Calculated properties

compound & symmetry & system & theory & remark & surface energy [J/m²] \\
\hline
EuSbO$_{4}$(001) & P2$_{1}$/c & - & r²SCAN+rVV10 & - & 1.50 \\
BaNb2O6 & Pbam & (120) surface & DFT-r2SCAN & - & 0.79 \\
Hg$_{8}$Cd$_{3}$RuTe$_{12}$(010) & P1 & - & DFT-r2SCAN & - & 0.20 \\
Pd2HfGa & P63/mmc & (11-22) surface & DFT-r2SCAN & - & 1.81 \\
LaAl$_{2}$Ge$_{2}$(10$\bar{1}$3) & P$\bar{3}$m1 & - & DFT-r2SCAN & - & 0.79 \\
Bi$_{6}$NpO$_{12}$(14$\bar{5}$0) & R$\bar{3}$ & - & DFT-r2SCAN & - & 0.30 \\
RbBS$_{2}$(0001) & R$\bar{3}$c & - & DFT-r2SCAN & - & 0.19 \\
Ag2CdSnTe3S & Cm & (001) surface & r²SCAN+rVV10 & may be polar & 0.73 \\
Nb2W3Mo4 & P-3m1 & (01-13) surface & DFT-r2SCAN & - & 3.57 \\
LiAg5Cd4 & P-1 & (01-1) surface & DFT-r2SCAN & - & 0.84 \\
Cu$_{2}$RhO$_{5}$(100) & C2/c & - & DFT-r2SCAN & - & 0.79 \\
Ge$_{2}$Sb$_{2}$Se$_{5}$(0001) & P$\bar{3}$m1 & - & r²SCAN+rVV10 & - & 0.16 \\
Zr3AgN & Cmcm & (010) surface & DFT-r2SCAN & - & 1.65 \\
Mn2Fe5Al & R-3m & (11-23) surface & DFT-r2SCAN & perhaps lowered by a distortion & 1.98 \\
Hf4RuCu & F-43m & (111) surface & DFT-r2SCAN & - & 2.09 \\
ZrTi$_{2}$O$_{6}$(010) & Pbcn & - & DFT-r2SCAN & - & 1.20 \\
PdPb$_{2}$(100) & I4/mcm & - & DFT-r2SCAN & - & 0.54 \\
nickeline (NiAs) & P63/mmc & (11-20) surface, no spin & r²SCAN+rVV10 & - & 1.20 \\
Li$_{3}$ZnGa$_{6}$(10$\bar{1}$4) & R$\bar{3}$m & - & r²SCAN+rVV10 & - & 0.73 \\
La$_{5}$Ga$_{2}$Bi(112) & I4/mcm & - & r²SCAN+rVV10 & - & 0.99 \\
Ba$_{2}$YInSe$_{5}$(113) & Cmc2$_{1}$ & - & DFT-r2SCAN & may be polar & 0.53 \\
CaTe$_{2}$O$_{5}$(001) & P2$_{1}$/c & - & r²SCAN+rVV10 & - & 0.59 \\
NdP$_{3}$O$_{9}$·3H$_{2}$O(11$\bar{2}$0) & P$\bar{6}$ & - & DFT-r2SCAN & perhaps lowered by a distortion & 0.49 \\
Mg$_{2}$RhCu$_{3}$(02$\bar{2}$1) & R$\bar{3}$m & - & DFT-r2SCAN & - & 1.49 \\
ScZr3O & Pm-3m & (310) surface & DFT-r2SCAN & - & 1.75 \\
Fe$_{2}$RhB$_{2}$(221) & P4/mbm & - & DFT-r2SCAN & - & 2.33 \\
YTa3C4 & Cmmm & (201) surface & DFT-r2SCAN & - & 1.40 \\
YAg$_{2}$Zn$_{3}$(21$\bar{3}$1) & P6/mmm & - & DFT-r2SCAN & - & 1.24 \\
SrNbO3 & Pnma & (110) surface & DFT-r2SCAN & - & 1.47 \\
Ca$_{2}$Cu$_{2}$Ag(111) & Cmmm & - & DFT-r2SCAN & - & 0.79 \\
CaAuIn(100) & Pnma & - & r²SCAN+rVV10 & - & 1.09 \\
LiRu$_{2}$O$_{6}$(100) & P4$_{2}$/mnm & - & DFT-r2SCAN & - & 0.67 \\